Calculated properties

Compound; System; Method; Remark; Initial-state O 1s core-level binding energy shift relative to the O average in the defect-free film [eV]; Initial-state chemical shift of the O 1s XPS binding energy from the same atom's defect-free value [eV]
amorphous InGaZnO4 cooled from the melt at 3 K/ps; "O atom (bonded to 2 In and 2 Zn; 3.53 Å from the defect) at an O vacancy holding one H (charge +1; as H on metal; the missing O was bonded to 3 In; nearest metals In at 1.9 Å, In at 2.2 Å, In at 2.3 Å, Ga at 2.9 Å and Ga at 3.5 Å)"; r²SCAN; "not checked against measurements; a learned potential made the glass; without the cell's charged background, about 0.2 eV higher per unit of positive charge; with the core hole its sign may differ"; 0.47; 0.10